Simulation summary

A Vac(Ge)⁰ center in HfGeO₄ [P4/nbm] (48-atom simulation cell) was studied in DFT (r2SCAN), where its net magnetic moment of the simulation cell (spin only) equals 4 Bohr magnetons and its maximum spin magnetic moment on a single atom equals 0.787 Bohr magnetons.
A Ti(Cd) center in rock salt CdS (1 in every 27 substituted) was studied in HLE16 (remark: doubtful: the moment doesn't fit the electron count, so bands are partly filled on this k-mesh), where its net magnetic moment of the simulation cell (spin only) equals 1.662 Bohr magnetons and its maximum spin magnetic moment on a single atom equals 1.498 Bohr magnetons.
Within DFT-PBEsol, a Vac(S)⁰ center (next to 2 Cu) in Ba₂Cu₂HfS₅ [C2/m] (30-atom simulation cell) (remark: doubtful) is found to have a net magnetic moment of the simulation cell (spin only) of 0.048 Bohr magnetons.
Within PBEsol+SOC, a Se(Ga) center in zinc blende GaP (Se doping level: 6.25%) is found to have a net magnetic moment of the simulation cell (spin only) of 0.996 Bohr magnetons, a maximum spin magnetic moment on a single atom of 0.202 Bohr magnetons and a maximum magnitude of the site-projected orbital moment of 0.000 Bohr magnetons.
A S(F) center in SrPdF₆ [R3̄m] (1 in every 24 substituted) was studied in MN15-L, where its net magnetic moment of the simulation cell (spin only) equals 1 Bohr magnetons and its maximum spin magnetic moment on a single atom equals 0.654 Bohr magnetons.
A Gd(Ca) center in orthorhombic CaZrO₃ [Pnma] (1 in every 8 substituted) was studied in HISS (remark: doubtful), where its net magnetic moment of the simulation cell (spin only) equals 6.25 Bohr magnetons and its maximum spin magnetic moment on a single atom equals 6.909 Bohr magnetons.
Within MS0, a neutral Al vacancy (next to 4 Al, 6 Co and 4 Cu) in Co3CuAl2 [P4mm] (24-atom cell) (remark: doubtful) is found to have a net magnetic moment of the simulation cell (spin only) of 16.88 Bohr magnetons.
A neutral Ca vacancy in a sheet of CaMnCl6 (32-atom cell) was studied in DFT (r2SCAN) (remark: doubtful: the cell isn't fully relaxed), where its net magnetic moment of the simulation cell (spin only) equals 12 Bohr magnetons and its maximum spin magnetic moment on a single atom equals 3.004 Bohr magnetons.
A Si(Bi) center in Ba₂SrNBi [P2/m] (1 in every 6 substituted) was studied in hybrid DFT (HSE06) (remark: doubtful), where its net magnetic moment of the simulation cell (spin only) equals 0.498 Bohr magnetons and its maximum spin magnetic moment on a single atom equals 0.269 Bohr magnetons.
An As(O) center in Ba₃NiN₂O [P4/mmm] (1 in every 4 substituted) was studied in r2SCAN+rVV10, where its net magnetic moment of the simulation cell (spin only) equals 7 Bohr magnetons and its maximum spin magnetic moment on a single atom equals 0.989 Bohr magnetons.
Within DFT (r2SCAN), a Vac(N)⁰ center (site 1 of 3) in Sr₂LaNbN₄ [Pmn2₁] (32-atom simulation cell) is found to have a net magnetic moment of the simulation cell (spin only) of 1 Bohr magnetons.
Within rev-vdW-DF2, a Nb(Ti) center (next to 8 Rh and 4 Ti) in Ti₃Rh₂Au [P4/mmm] (1 in every 12 substituted) (remark: doubtful) is found to have a net magnetic moment of the simulation cell (spin only) of 3.39 Bohr magnetons.
Within DFT (r2SCAN), Fe substituting for V in Ta2NbVN4 [P-6m2] (1 in 4) (remark: doubtful: the moment doesn't fit the electron count, so bands are partly filled on this k-mesh) is found to have a net magnetic moment of the simulation cell (spin only) of 2.875 Bohr magnetons and a maximum spin magnetic moment on a single atom of 3.200 Bohr magnetons.
Within hybrid DFT (HSE06), a Se(Nb) center in palmierite-type Ba₃Nb₂O₈ (1 in every 4 substituted) (remark: doubtful) is found to have a net magnetic moment of the simulation cell (spin only) of 1 Bohr magnetons.
Within r2SCAN+D3(BJ), a Ta(Zr) center in Ba₂ZrTiO₆ [P4mm] (1 in every 4 substituted) (remark: doubtful) is found to have a net magnetic moment of the simulation cell (spin only) of 0.333 Bohr magnetons and a maximum spin magnetic moment on a single atom of 0.049 Bohr magnetons.
Within DFT (LDA), a neutral O vacancy (site 1 of 2) in Li2TiO3 [C2/c] (36-atom cell) (remark: doubtful: the moment doesn't fit the electron count, so bands are partly filled on this k-mesh) is found to have a net magnetic moment of the simulation cell (spin only) of 1.06 Bohr magnetons and a maximum spin magnetic moment on a single atom of 0.194 Bohr magnetons.